Simulation summary

AgTa3 in Pm-3n was studied in EAM (force field), where its volume per atom equals 18.7 Å^3/atom.
Within SevenNet-l3i5 (machine-learned potential), Ti3Bi4O12 in C2/m is found to have a heat of formation of -2.08 eV per atom.
Cd6S3Se2Te in P3m1 was studied in TASK, where its directional harmonic mean hole mass ⟨1/mh*⟩⁻¹ equals 0.411 m₀.
Within DFT-PBE, InGa5N6 in Cm (remark: doubtful: it includes the strain energy of another functional's geometry) is found to have a heat of formation of -0.33 eV per atom.